Calculated properties

Crystal & Case & Functional & Remark & Core-level Al 2p3/2 binding energy (from the vacuum level of the adsorbate-free surface, calibrated to one measured line) [eV] \\
\hline
clean α-Al2O3(0001) surface & surface Al atom (bonded to 6 O; 0.7 Å below the adsorbate-free surface's top heavy atom) beside reacted SF4 (split into F3S (on O) and F (on Al)), surface coverage 0.73 nm⁻² & HSE06 ΔSCF on r²SCAN+rVV10 geometries & its lab check passed, but had no case like this; its calibration, in a metal, may not carry over; other products may be lower & 78.44 \\